r2SCAN on r2SCAN+rVV10 geometries gives intact adsorbed N2 on bare Co(0001) slab (surface coverage 1.19 nm⁻²) a WF after adsorption of 5.04 eV.